Simulation summary

When Cᵢ in monoclinic zirconia (P2₁/c) (net magnetization 0 μB (q = +4), 1 μB (q = +3), metastable geometry for q = +3) is calculated with DFT (r2SCAN) (remark: one charge is never the lowest (negative U); the host also self-traps holes; such barriers missed their lab check, and real ones can be far lower), the E_b,p (classical, CC diagram, q = +3 before capture) is 0.02 eV and the Marcus hole-capture barrier, q = +3 is 0.07 eV.

When Pt on Si's site next to interstitial F in diamond cubic Si (Fd-3m) (net spin 1 μB at charge 0 and 0 μB at charge -1, in a metastable form at charge 0) is calculated with DFT (r2SCAN) (remark: from an extrapolated curve; such barriers missed their lab check, and real ones can be far lower), the E_b,p (classical, CC diagram, q = -1 before capture) is 0.24 eV.

When Ta on Hf's site next to interstitial H in monoclinic HfO2 (P21/c) (net spin 0 μB at charge 0 and 1 μB at charge -1) is calculated with DD-r2SCAN (remark: from an extrapolated curve; such barriers missed their lab check, and real ones can be far lower), the classical e⁻ capture barrier (CCD curve crossing, q_initial = 0) is 0.02 eV.